Calculated properties

Task: estimate the transition-state theory on r2SCAN+rVV10 (no better than guessing on published processes) result for the initial uptake of tetrakis(dimethylamido)hafnium after the inhibitor acetylacetone (enol) (100 Pa; a layer with a one-molecule gap in each cell wherever it stays) on Mo(110) (clean) vs. a-HfO2 (6.7 OH nm⁻²) (gas-phase precursor at a pressure of 10 Pa) (remark: this method missed its lab check on sticking probabilities; first steps on ideal surfaces, not a film's selectivity; one patch of a glass that a learned potential made; the limits are for a further step that takes 1 s or no time; this approach missed its lab check on selectivity; uptake on HfO2 is rough; uptake on Mo(110) is rough).
Answer: lower limit of log10 of the uptake rate on Mo(110) over that on HfO2 (150 °C) -1.5, lower limit of log10 of the uptake rate on Mo(110) over that on HfO2 (250 °C) -1.2, lower limit of log10 of the uptake rate on Mo(110) over that on HfO2 (350 °C) -0.9, upper limit of log10 of the uptake rate on Mo(110) over that on HfO2 (150 °C) 9.2, upper limit of log10 of the uptake rate on Mo(110) over that on HfO2 (250 °C) 8.2 and upper limit of log10 of the uptake rate on Mo(110) over that on HfO2 (350 °C) 6.9